crystal  space group  system  functional  remark  result
Ru(0001) (clean surface)  -  reaction [C4H9S]* + HfI4 → I* + [C4H9S]HfI3 at a full inhibitor layer of butanethiol (bound by BuSH → C4H9S* + ½ H2; 5.7 per nm²), 1.57 nm² cell, gas at 10 Pa  transition-state theory on rev-vdW-DF2//r2SCAN+rVV10  not checked against measurements; a higher saddle may lie on the way; an inhibitor lifts off the surface, over an unknown barrier; from a constrained structure, not a true saddle; includes a rearrangement of the surface; the separated products may be too high; the top may be a constrained point on the way into the layer; with estimated vibrations  log10 of the site-normalized net reaction rate in s⁻¹ at 150 °C, with competing channels neglected -29.8; log10 of the site-normalized net reaction rate in s⁻¹ at 250 °C, with competing channels neglected -24.4; log10 of the site-normalized net reaction rate in s⁻¹ at 350 °C, with competing channels neglected -20.8
formation of [In(C₃H₄N₂)(OH)(H₂O)₄]²⁺ from [In(H₂O)₆]³⁺ and C₃H₃N₂⁻ in aqueous solution with release of H₂O  -  ligand, in any protonation state: imidazole  LC-ωPBE-D3(BJ)/SMD//B3LYP-D4 with no outer waters  the same calculation in ωB97M-V/SMD missed its lab check; the method's mean absolute error on like measurements is 8.8 log units  log K for binding at 25 °C 26.2
zinc-blende GeSi  F-43m  interstitial Mg, ordered model, charge +2, no free-carrier scattering, 1e20 defects/cm³  PBEsol (partly with r2SCAN force constants) + T-matrix and Boltzmann transport  the same calculation in r2SCAN missed its lab check on dopants that give free carriers; the real, disordered material conducts heat much less well  LTC at 300 K with a 20 nm boundary MFP 7.60 W/m·K; LTC at 300 K with a 100 nm boundary MFP 17.0 W/m·K; LTC at 300 K with a 1000 nm boundary MFP 38.0 W/m·K
amorphous InGaZnO4 (cooled at 270 K/ps)  -  O atom (bonded to 1 In and 3 Zn; 2.79 Å from the defect) at interstitial H (charge -1; as a hydroxyl; nearest metals Zn at 2.2 Å, Zn at 2.3 Å, In at 2.5 Å, In at 2.6 Å and In at 2.7 Å)  r2SCAN  not checked against measurements; a learned potential made the glass; metals trap two of the electrons, and in HSE06 such forms are almost never as stable as charge +1; includes a lasting rearrangement of the glass; without the cell's charged background, about 0.2 eV higher per unit of positive charge; with the core hole its sign may differ  initial-state chemical shift of the O 1s binding energy from its mean in the defect-free film -0.01 eV; change in the atom's initial-state O 1s binding energy on introducing the defect 0.04 eV
the gas-phase ion-pair formation e⁻ + NbEtF4 → NbEtF3⁺ + F⁻ + e⁻  -  -  PBE0-D3(BJ)//ωB97X-D3(BJ)  not checked against measurements  thermodynamic threshold (T = 0 K) 9.30 eV
RuAl  Pm-3m  step along [010] on the Al-ended (100) surface, unreconstructed, one layer high, from the vicinal (501) surface with terraces 14.9 Å wide, lowest-energy edge termination in PBEsol at midway chemical potentials, whose least coordinated atom is Al with 6 neighbours, with 0.5 more Al atoms per period than the crystal and its terraces would have  LDA on rescaled PBEsol geometries  such dipoles came out smaller than the few measured ones  electric dipole moment of one repeat length of step (positive for work function change ΔΦ < 0) -0.459 D
gas-phase reaction CuCp(PEt3) → CuCp + PEt3  -  -  CCSD(T)//PBE0-D3(BJ)  -  BDE_298 244.9 kJ/mol
Te:HfO₂ in the non-polar Pbcn phase, 12.5% Te on cation sites  -  stress-free, one quasi-random Hf28Te4O64 cell  HSE06 on r2SCAN+rVV10 geometries  not checked against measurements  E − E_Pca2_1 13.9 meV per formula unit
V_O with 2 added H near the a-HfO₂/a-InGa₃Zn₂O₈ interface  -  5.8 Å into the amorphous HfO2 from interface 1  HISS  one site in one model; a lower structure may be missing; the passivant doesn't stay bonded at the defect; not checked against measurements  E_b relative to 2 free H atoms (positive if bound), E_F at the VBM of a-InGa₃Zn₂O₈ 12.29 eV; total energy gain from adding 2 free H atoms, with the Fermi level in the middle of the gap of amorphous InGa₃Zn₂O₈ 8.48 eV
an extra Ba atom in organosilicate glass (SiCOH) with CH2 as a quarter of its bridges  -  Fermi level at mid-gap  HSE06 on r2SCAN geometries  not checked against measurements; the glass is a bond-switching model  equilibrium charge state 2 e
aqueous species Hg(NH₃)₅²⁺  -  trigonal bipyramidal, singlet  B3LYP-D4/C-PCM with no outer waters  -  shortest bond length from Hg to ammonia 2.352 Å; longest bond length from Hg to ammonia 2.470 Å
bcc Mo(110) with an ordered adlayer of one H atom per primitive surface cell  -  primitive surface cell  r2SCAN  the layer's order was imposed  d_Mo-H (mean, added atom–substrate bonds) 1.98 Å
a Si dangling bond (backed by three Si) near the interface of HfSiO4 on Si(001)  -  0.5 Å into the Si from interface 2, the lower (001) face of Si against HfSiO4, total charge 0, reaction: Si• + H2 → Si-H + H  RPBE  one path at one site in one model; the released atom ends up bonded, not free; an end point may not be fully relaxed; more than one step, with one saddle converged; the same calculation in HSE06 missed its lab check  ΔE_TS vs. DB⁰ + H₂(g) 1.42 eV
L12 Al3Zr  Pm-3m  -  r2SCAN with spin–orbit coupling  not checked against measurements  combined area of the spin-up and spin-down Fermi surfaces 31.4 Å⁻²; average carrier speed at the Fermi level 9.20 ×10⁵ m/s; density of states at the Fermi level 0.402 states/(eV atom)
isolated neutral Ne–Mn diatomic system  -  lowest electronic state found, classical scattering by the repulsive part of the potential, by centre-of-mass energy  scalar-relativistic PBE0  not checked against measurements  diffusion cross section at 100 eV 2.58 Å²; diffusion cross section at 300 eV 1.37 Å²; diffusion cross section at 1000 eV 0.656 Å²; diffusion cross section at 3000 eV 0.296 Å²
H-covered GaN(0001)-(2×2) surface with N adatoms  -  reaction GeH4(g) + H* → GeH3* + H2(g) (exchange with a surface group; the molecule's H atom bonds to the surface group's H atom, and the rest of the molecule stays on the surface) at a surface N adatom, 1.05 nm² cell  HSE06-D3(BJ)//r2SCAN+rVV10  not checked against measurements  reactant adsorption energy (negative if bound) -0.39 eV; reaction energy with both reactants and products at infinite separation -0.01 eV; energy change from separated reactants to products still adsorbed on the surface -0.12 eV; energy required to desorb the gaseous product 0.11 eV
Si(100)-(2×1), with one H on each dimer atom  -  reaction Si-H* + Hf(NMe2)4 → Si-Hf(NMe2)3* + HNMe2 (Hf(NMe2)4 = tetrakis(dimethylamido)hafnium) at a full inhibitor layer of butylphosphonic acid (bound by BuPO3H2 + H* → PC4H10O3* + H2; 5.1 per nm²), 1.18 nm² cell, gas at 10 Pa  transition-state theory on rev-vdW-DF2//r2SCAN+rVV10  not checked against measurements; a surface atom is drawn up, over an unknown barrier; from a constrained structure, not a true saddle; its electronic state is in doubt; other bonds change too; the final products' energy is unknown; with estimated vibrations  log10 of the site-normalized net reaction rate in s⁻¹ at 150 °C, with competing channels neglected -70.2; log10 of the site-normalized net reaction rate in s⁻¹ at 250 °C, with competing channels neglected -57.8; log10 of the site-normalized net reaction rate in s⁻¹ at 350 °C, with competing channels neglected -49.3
4H-silicon carbide  -  Co_Si defect, in its lowest form at each charge  DD-r2SCAN  not checked against measurements  lowest eigenvalue of the elastic dipole tensor in charge state -2, with the Fermi level at the VBM (positive for lattice expansion) 5.1 eV; intermediate principal value of the elastic dipole tensor (positive = expansive) for charge state -2, Fermi level at the VBM 5.1 eV; largest principal value of the elastic dipole tensor in charge state -2 with the Fermi level at the VBM (positive for lattice expansion) 13.6 eV
CH₃CHCH adsorbate on the Co/Si-terminated CoSi(100) facet  -  -  rev-vdW-DF2  -  smallest bond length between C of the adsorbate and Si of the surface 1.88 Å; smallest bond length between C of the adsorbate and Co of the surface 2.05 Å; internal C-H bond length of the adsorbate 1.10 Å; length of the longest C-C bond within the adsorbed species 1.50 Å
Pt(111) (clean surface)  -  reaction RuCpEt(CO)2 → Ru(C5H5)Et(CO)* + CO* (RuCpEt(CO)2 = dicarbonyl(cyclopentadienyl)(ethyl)ruthenium), 1.07 nm² cell  RPBE//r2SCAN+rVV10  r2SCAN+rVV10 missed its lab check on barriers; its electronic state is in doubt  barrier height measured from the adsorbed state 0.33 eV; energy of the transition state with respect to the separated reactants 0.51 eV
polar orthorhombic (Pca21) HfO2 with La on 6.25% of the cation sites and Ta on 6.25% of the cation sites  -  (001) film at +2% biaxial strain, one quasi-random Hf28La2Ta2O64 cell, single domain, axis 1 the long one and 3 along the polarization as counted from fluorite  r2SCAN  not checked against measurements  elastic constant C11 78 GPa; elastic constant C22 331 GPa; elastic constant C33 331 GPa; elastic constant C23 89 GPa; elastic constant C13 7 GPa; elastic constant C12 4 GPa
hydroxylated m-ZrO₂(1̄11) with 4.5 × 10¹⁴ bridging OH/cm²  -  reaction C4H9S* + H* → BuSH at a full inhibitor layer of butanethiol (bound by BuSH + OH* → C4H9S* + H2O; 3.0 per nm²), 1.33 nm² cell  r2SCAN+rVV10  -  d_TS(H–S) of the bond formed in the reaction 1.46 Å; d_TS(O–H) of the bond cleaved in the reaction 1.50 Å; shorter of the two scissile sulfur–zirconium bond distances at the transition state 2.95 Å; sulfur–zirconium distance in the transition state for the longer of the two such bonds broken in the reaction 3.91 Å; lower bound on the magnitude of the imaginary vibrational frequency at the transition state 196 cm^-1; zero-point energy correction to the activation energy -0.13 eV
polar orthorhombic (Pca21) ZrO2 with Ti on 6.25% of the cation sites  -  (111) film at -3% biaxial strain, one quasi-random Zr30Ti2O64 cell, single domain, axis 1 the long one and 3 along the polarization as counted from fluorite  r2SCAN  not checked against measurements  elastic constant C11 417 GPa; elastic constant C22 395 GPa; elastic constant C33 368 GPa; elastic constant C23 127 GPa; elastic constant C13 126 GPa; elastic constant C12 172 GPa
cobalt disilicide (CoSi₂)  -  (153) surface, fluorite structure, unreconstructed, terrace ending in a whole Si-Co-Si layer, vicinal to (111), lowest-energy edge termination in PBEsol at midway chemical potentials, whose least coordinated atom is Si with 5 neighbours, with 1 more Si atom per period than the crystal and its terraces would have  LDA on rescaled PBEsol geometries  not checked against measurements  work function φ 5.05 eV